First-principles data

| crystal | space group | case | method | remark | result |
|---|---|---|---|---|---|
| InGaZnO4 | P2/m, no. 10 | Al–O defect pair (Al(Ga)–O(i)), cations ordered, energetically most favourable configuration at each charge | DFT-r2SCAN | not checked against measurements | algebraically smallest eigenvalue of P_ij, the elastic dipole tensor, in the 0 charge state (positive if the crystal expands) 3.2 eV; P_2 (q = 0), elastic dipole tensor eigenvalue with P_1 ≤ P_2 ≤ P_3 (positive for expansion) 3.4 eV; largest principal value of the elastic dipole tensor in charge state 0 (positive for lattice expansion) 13.5 eV |
| α-quartz SiO2 | P3221 | Pd on Si's site, in its lowest form at each charge | DFT-HSE06 | the supercell may bias an open shell's anisotropy; not checked against measurements | min eig(P_ij), elastic dipole tensor, q = -1, E_F − E_VBM = 0 (positive for expansion) -0.1 eV; intermediate principal component of the defect elastic dipole in charge state -1, Fermi energy at the valence-band maximum, positive for a defect that expands the host 1.7 eV; largest principal elastic dipole component, q = -1, Fermi level referenced to and set at the VBM (positive sign for lattice dilation) 11.8 eV |